Simulation summary

When the reaction O-H* + SiH3Me → O-SiH2Me* + H2 (first ligand exchange) on hydroxylated α-Al2O3(0001) surface with 15.3 nm⁻² of bridging OH (calculated in a cell of 1.37 square nanometers) is calculated with transition-state theory on rev-vdW-DF2//r2SCAN+rVV10 (remark: r2SCAN+rVV10 missed its lab check on barriers; a higher saddle may lie on the way), the log10(kf/s⁻¹) at 300 °C starting from the adsorbed pre-reaction complex is 1.6 and the log10(kf/s⁻¹) at 400 °C starting from the adsorbed pre-reaction complex is 3.0.
When the reaction O-H* + ZrCp(NMe2)3 → O-Zr(C5H5)(NMe2)2* + HNMe2 (first ligand exchange) on hydroxylated monoclinic ZrO2(-111), with 2.3 terminal OH, 2.3 bridging OH and 2.3 H2O per nm² (1.33 nm² cell) is calculated with rev-vdW-DF2//r2SCAN+rVV10 (remark: not checked against measurements), the E_ads before reaction (negative = bound) is -0.89 eV, the reaction energy from separated reactants to separated products is -1.36 eV, the E_rxn at the most stable site found (separated products vs. separated reactants) is -1.39 eV and the ΔE_rxn from the separated reactants to the adsorbed products, prior to desorption is -1.02 eV.
When an In atom (with a share of the trapped electrons; neighbours O at 2.16, 2.23 and 2.29 Å; nearest metal Zn at 2.89 Å; 2.73 Å from the defect) at interstitial H (charge -1; as a hydroxyl; nearest metals Zn at 2.5 Å, Zn at 2.6 Å, Ga at 2.7 Å, In at 2.7 Å and In at 2.8 Å) in amorphous In-Ga-Zn-O (In:Ga:Zn = 5:1:6) is calculated with DFT (r2SCAN) (remark: such values missed their lab check, which had only other elements; a learned potential made the glass; it may ionize in a larger cell; metals trap two of the electrons, and in HSE06 such forms are almost never as stable as charge +1; includes a lasting rearrangement of the glass; the sign means little, as η is near 1), the ¹¹⁵In quadrupolar coupling constant C_Q is 239 MHz and the ηQ is 0.85.
We ran LDA on r2SCAN+rVV10 geometries on an unsupported (001) nanosheet comprising 6 cationic layers of m-ZrO2 (P21/c) (p(2×1), clean surfaces, 1 Sn on Zr sites per 54 Å², dopants one cation layer below the surface) (remark: the same calculation in r2SCAN+rVV10 missed its lab check) and found that its segregation energy from the film's middle (negative if favorable) is 0.023 eV per Sn.
When the binding of F⁻ to [GeF2(H2O)] in water to give [GeF3]⁻ and H2O is calculated with ωB97M-V/SMD//B3LYP-D4 with 12 explicit outer waters plus a DLPNO-CCSD(T) correction found without them (remark: the same calculation in ωB97M-V/SMD missed its lab check; the method's mean absolute error on like measurements is 2.3 log units), the log K for binding at 25 °C is 3.9.
We ran DFT (r2SCAN) on an O atom (bonded to 1 Ga and 2 Zn; 3.00 Å from the defect) at an O vacancy holding one H (charge -1; as H on metal; the missing O was bonded to 1 Ga and 3 Zn; nearest metals Zn at 1.6 Å, Zn at 2.2 Å, Zn at 2.2 Å, Ga at 2.3 Å and Zn at 3.3 Å) in amorphous GaZnO_x (Ga/Zn = 1/5) (remark: such values missed their lab check; a learned potential made the glass; it may ionize in a larger cell; metals trap two of the electrons, and in HSE06 such forms are almost never as stable as charge +1) and found that its ¹⁷O C_Q is 4.89 MHz and its ηQ is 0.53.
When an F atom (bonded to 2 Hf of the surface) of reacted XeF2 (split into Xe (with no bond to the surface) and 2 × F (on Hf)) on hydroxylated m-HfO2(-111) surface with terminal OH, bridging OH and H2O coverages of 2.3, 2.3 and 2.3 nm⁻² (θ = 0.76 nm⁻²) is calculated with PBEsol ΔSCF on r2SCAN+rVV10 geometries (remark: its lab check passed, but had no case like this; other products may be lower), the BE(F 1s) relative to E_vac of the surface prior to adsorption (single-line experimental calibration) is 689.56 eV.
We ran DFT (r2SCAN) on a near-interface H_i at the GaN(1-100)/SiO2 interface (host a-SiO2, depth from interface 1: 3.3 Å, bonded neighbors: 1 O at q = +1, 1 Si at q = -1) (remark: one site in one model; a metastable level in HSE06; the same calculation in HSE06 missed its lab check) and found that its E(0/-1) − EV, with EV of GaN is 0.99 eV.
When a pair made of a native oxygen interstitial and a substitutional aluminum impurity at the zinc site (O_{i}–Al_{Zn}) in ZnGaInO4 (space group P2/m) (cation-ordered cell, M = 0 μB at charge +1, M = 1 μB at charge 0, metastable structure in charge state +1) is calculated with DFT (r2SCAN) (remark: a lower electronic state was found; one charge is never the lowest (negative U); such values missed their lab check), the lattice relaxation energy in charge state +1, starting from the relaxed structure of charge state 0 is 1.59 eV.
When an O atom (bonded to 2 Ga and 1 Zn; 2.75 Å from the defect) at an O vacancy with one H 2.2 Å away (charge -1; as H on metal; the missing O was bonded to 1 Ga and 3 Zn; the metals nearest to the vacant site are Zn at 1.5 Å, Zn at 1.9 Å, Zn at 2.1 Å, Ga at 2.3 Å and Ga at 3.4 Å) in amorphous Ga-Zn oxide (Ga:Zn = 1:1) is calculated with DFT (r2SCAN) (remark: not checked against measurements; a learned potential made the glass; the structure isn't a minimum in HSE06; metals trap two of the electrons; without the cell's charged background, about 0.2 eV higher per unit of positive charge; with the core hole its sign may differ), the initial-state O 1s binding energy relative to the average for oxygen in the defect-free film is -0.17 eV and the defect-induced initial-state shift in the O 1s binding energy of the same atom is 0.19 eV.
We ran r2SCAN+rVV10 on a loss peak (mostly the O-H stretch of weakly hydrogen-bonded OH bonded to Si) in the infrared difference spectrum (after less before, reacting groups only, field normal to the surface, 20 cm-1 line width) of the step O-HfCl3* + H2O2 → O-HfCl2(OOH)* + HCl (earlier: HfCl4 binds at O-H and loses Cl as HCl) on low-cristobalite SiO2(101) (single-silanol coverage: 4.9 nm⁻²) (cell covering 1.6 square nanometres) (remark: such values missed their lab check in r2SCAN+rVV10; the product may have lower forms) and found that its ω_harm is 3777 1/cm.
When an O atom (bonded to 3 In; 2.05 Å from the defect) at interstitial H (charge +1; as a hydroxyl; nearest metals In at 2.4 Å, In at 2.6 Å, Ga at 2.8 Å, In at 2.8 Å and In at 3.0 Å) in amorphous In-Ga oxide (In:Ga = 3:1) is calculated with DFT (r2SCAN) (remark: such values missed their lab check; a learned potential made the glass; includes a lasting rearrangement of the glass), the ¹⁷O C_Q is 5.88 MHz and the ηQ is 0.29.